Calculated properties

## an α-In2Se3-type monolayer of In2Se2Te (Se-In-Se-In-Te from the bottom), the polar form is the one with its fourfold metal below, uniform polarization reversal at fixed lattice, starting with the fourfold metal below and sixfold above, s is the path length over all atoms
r2SCAN+rVV10 results
remark: not checked against measurements; rough, as the gap is nearly or fully closed
energy relative to the start at s = 5.07 Å: -1.9 meV per 5-atom cell